DFT results

Compound	Space group	System	Functional	Remark	Result
VMo2S5Se	No. 156	lattice parameters set to WMo2S5Se values	r²SCAN	-	net magnetic moment μ 0.11 μ_B/atom
Sc3Ir2Ga	No. 123	-	HISS	doubtful	DOS within ~0.2 eV of EF 0.151 states/eV per atom
RuO2	No. 136	applied [110]–[001] shear of +5.4%	r²SCAN	-	⟨dNN⟩ 1.936 Å; shortest O–neighbor distance in the first coordination shell 1.934 Å; distance from O to its farthest first-shell neighbor 2.005 Å
Cu3Si	No. 221	-	OFR2	-	atomic volume 11.5 Å³/atom